First-principles data

Compound, Case, Method, Remark, Result
Pt substituting for one Si atom in the outermost atomic layer of Si-terminated NbSi₂(101̄2), -, BEEF-vdW on rescaled rev-vdW-DF2 geometries, the same calculation in rev-vdW-DF2 missed its lab check on pure metals, "substitution energy (Pt taken from solid Pt, Si returned to solid Si) 0.60 eV; segregation energy (from the like site 4.1 Å deep, negative if this site is favored) -0.62 eV"
single Ge dopant replacing a host atom 2.1 Å under the Ru(0001) surface, -, RPBE on rescaled rev-vdW-DF2 geometries, the same calculation in rev-vdW-DF2 missed its lab check on pure metals, "substitution energy (Ge taken from solid Ge, Ru returned to solid Ru) 0.15 eV; segregation energy (from the like site 4.2 Å deep, negative if this site is favored) -0.13 eV"
Hf substituting for one Si atom at a depth of 4.4 Å in Si-terminated C54 TiSi₂(111), "crystal axes a, b, c in order of increasing length", r2SCAN+rVV10 on rescaled rev-vdW-DF2 geometries, the same calculation in rev-vdW-DF2 missed its lab check on pure metals; the clean surface is partly reconstructed, "substitution energy (Hf taken from solid Hf, Si returned to solid Si) 1.20 eV"
single Br dopant replacing a host atom 2.3 Å under the Pd(111) surface, -, BEEF-vdW on rescaled rev-vdW-DF2 geometries, the same calculation in rev-vdW-DF2 missed its lab check on pure metals, "substitution energy (Br taken from gaseous HBr minus ½ H2, Pd returned to solid Pd) 1.46 eV; segregation energy (from the like site 4.5 Å deep, negative if this site is favored) 0.01 eV"
Si/Ti-terminated (210) face of TiSi with one boron atom substituted at a top-layer silicon site, axes b < c < a, r2SCAN+rVV10 on rescaled rev-vdW-DF2 geometries, the same calculation in rev-vdW-DF2 missed its lab check on pure metals, "substitution energy (B taken from gaseous BH3 minus 3/2 H2, Si returned to solid Si) 0.23 eV; segregation energy (from the like site 5.0 Å deep, negative if this site is favored) 0.74 eV"
W(110) with one top-layer W atom replaced by Ag, -, r2SCAN+rVV10 on rescaled rev-vdW-DF2 geometries, the same calculation in rev-vdW-DF2 missed its lab check on pure metals, "substitution energy (Ag taken from solid Ag, W returned to solid W) 0.68 eV; segregation energy (from the like site 4.4 Å deep, negative if this site is favored) -1.95 eV"
Al/Sc-terminated (111) face of Al₃Sc with one indium atom substituted at a top-layer aluminum site, -, BEEF-vdW on rescaled rev-vdW-DF2 geometries, the same calculation in rev-vdW-DF2 missed its lab check on pure metals, "substitution energy (In taken from gaseous InH3 minus 3/2 H2, Al returned to solid Al) -2.17 eV; segregation energy (from the like site 4.9 Å deep, negative if this site is favored) -0.74 eV"
single Ti dopant replacing a host atom 1.4 Å under the Mo(100) surface, -, RPBE on rescaled rev-vdW-DF2 geometries, the same calculation in rev-vdW-DF2 missed its lab check on pure metals, "substitution energy (Ti taken from solid Ti, Mo returned to solid Mo) -0.49 eV; segregation energy (from the like site 4.6 Å deep, negative if this site is favored) 0.01 eV"